DFT results

## TiMoB4 in P6/mmm
r2SCAN results
atomic volume: 9 Å³ per atom

## delafossite CuScO₂ in R-3m, rhombohedral
r2SCAN results
heat of formation: -2.6 eV atom⁻¹

## BaCa₃Sc₂Ta₂O₁₂(310) surface in Pn-3, cubic
r2SCAN results
surface formation energy: 1.5 J m⁻²

## KZnAs(0001) surface in P6₃/mmc, hexagonal
r2SCAN+rVV10 results
surface formation energy: 0.6 J m⁻²